[HSE06 hybrid DFT] Sr2FeSnO6 (P4/mmm): calculated gap of one spin = 2.19 eV
[HSE06 hybrid DFT] Cs2CrSe3 (Cmcm, orthorhombic): calculated gap of one spin = 2.72 eV
[HSE06 hybrid DFT] Rb3Ag2NiCl8 (P-3m1, trigonal): calculated gap of one spin = 3.41 eV
[HSE06 hybrid DFT] Cu3O2 (R-3m, rhombohedral): calculated gap of one spin = 2.88 eV
[HSE06 hybrid DFT] Li4TaO5 (I4/m, tetragonal): calculated gap of one spin = 5.81 eV
[HSE06 hybrid DFT] Ag4Ni2F9 (C2/c): calculated gap of one spin = 3.55 eV
[HSE06 hybrid DFT] Li3Mn2Cl8 (C2/m, monoclinic): calculated gap of one spin = 5.15 eV
[HSE06 hybrid DFT] SrLa2Co3O9 (P-1, triclinic): calculated gap of one spin = 3.06 eV